Calculated properties

* monoclinic HfO2 (P21/c), interstitial H next to interstitial H, net spin 1 μB at charge -1 and 0 μB at charge -2, in a metastable form at charge -1: hybrid DFT (HSE06) (remark: one charge is never the lowest (negative U); it has rearranged away from the named sites; the pair isn't bound at some charges; the carrier changes its orbital on the way; such barriers missed their lab check, and real ones can be far lower) classical capture barrier from the configuration-coordinate curves (electron capture at charge -1) 0.14 eV, Marcus capture barrier (electron capture at charge -1) 0.18 eV